| crystal | case | functional | remark | Sn 3d5/2 XPS peak shift in binding energy, referenced to Sn with 4 bonded Br neighbours in SnBr4 vapour [eV] |
|---|---|---|---|---|
| a-SiO2 functionalized with OH at 4.1 groups/nm² | Sn atom (in Br2Sn; bonded to 2 Br, and to 2 O of the surface) of the adsorbed product of the step O-H* + O-SnBr3* → (O)2SnBr2* + HBr (earlier: SnBr4 binds at O-H and loses Br as HBr), areal coverage of 0.69 per square nanometer | HSE06 ΔSCF on r²SCAN+rVV10 geometries | not checked against measurements; one small patch, and a learned potential made the glass; the surface is metastable, as it has a lower form; the product may have lower forms | -0.16 |